First-principles data

At the r²SCAN with a full core hole level, an O atom (of a hydroxyl; neighbours Ga at 1.92 Å (which has 5 O), Zn at 2.00 Å (4 O), In at 2.35 Å (6 O); H at 1.008 Å; 1.01 Å from the defect) at interstitial H (charge +1; as a hydroxyl; nearest metals Zn at 2.4 Å, Ga at 2.4 Å, Zn at 2.6 Å, In at 2.7 Å and Ga at 2.8 Å) in amorphous phase of In-Ga-Zn-O with 1:1:4 cation stoichiometry (convolved with a 1 eV broadening function, energies calibrated on the observed peak of ZnO) (remark: such values missed their lab check; a learned potential made the glass; includes a lasting rearrangement of the glass) shows a photon energy at which the O K-edge absorption cross section first reaches 0.25 Mb of 534.03 eV, a normalized first moment of the O K-edge XAS spectrum over 528–548 eV of 539.62 eV, an O K-edge XAS peak position (1st of 3 peaks) of 535.7 eV, an O K-edge absorption peak energy (2nd of 3 peaks) of 539.4 eV and an E_peak (O K-edge absorption, peak 3 of 3) of 546.7 eV.